First-principles data

HISS predicts that a normal As–As bond plus one extra H atom near the interface of Al$_2$O$_3$ with As-terminated GaAs(001) (1.0 Å into the GaAs from interface 1, the upper As-terminated (001) face of GaAs against Al2O3) (remark: one site in one model; not checked against measurements) has an E$_{pass}$ (vs. H$_2$ molecules, E$_F$ at GaAs midgap, exothermic if negative) of 0.24 eV.
HSE predicts that a Si dangling bond (backed by two C and one O) with added H near the interface of SiO2 on 3C-SiC(001) (0.8 Å into the 3C-SiC from interface 1) (remark: one site in one model; a lower structure may be missing; this method missed its lab check) has a passivation reaction energy (negative if exothermic) exchanging atoms with H2 molecules (Fermi level at mid-gap of 3C-SiC) of -0.54 eV.
HISS predicts that an O vacancy with added 2 H near the interface of SiO2 on the polar faces of GaN (0.7 Å into the amorphous SiO2 from interface 1, the Ga face, (0001), of GaN against SiO2) (remark: one site in one model; not checked against measurements) has an E$_{pass}$ (vs. H$_2$ molecules, E$_F$ at GaN midgap, exothermic if negative) of -1.62 eV.
r²SCAN gives an O vacancy with added 2 H near the interface of SiO2 on Si(001) (model 3) (0.4 Å into the amorphous SiO2 from interface 1) (remark: one site in one model; not checked against measurements) a reaction energy ΔE for passivation with a reservoir of H$_2$ molecules (Fermi level in the middle of the silicon band gap, negative when exothermic) of -0.52 eV.